DFT results

r2SCAN+U+rVV10 predicts that MnKBr2F (space group No. 123) has a formation energy of -2.0 eV per atom.

r2SCAN gives YCN2F (space group No. 11) a formation energy of -1.9 eV per atom.

r2SCAN predicts that PtIr2Ge4 (space group No. 12) has a formation energy of -0.3 eV per atom.

r2SCAN predicts that Sn2InPd7 (space group No. 139) has a formation energy of -0.5 eV per atom.

r2SCAN+rVV10 gives HgTlRbCl6 (space group No. 149) a formation energy of -1.2 eV per atom.

r2SCAN predicts that CaZnGa4 (space group Cmcm) has a formation energy of -0.3 eV per atom.

r2SCAN+rVV10 gives La2H2ICl3 (space group No. 156) a formation energy of -2.0 eV per atom.

r2SCAN gives Li4PTe (space group No. 2) a formation energy of -0.9 eV per atom.

r2SCAN+U gives Zn2MnV3O8 (space group C2/m) a formation energy of -2.2 eV per atom.

r2SCAN gives ZrPt4Al3 (space group R-3m) a formation energy of -1.1 eV per atom.

r2SCAN gives InAg6Sr12 (space group No. 204) a formation energy of -0.2 eV per atom.

r2SCAN gives Zn4Ca3 (space group No. 71) a formation energy of -0.3 eV per atom.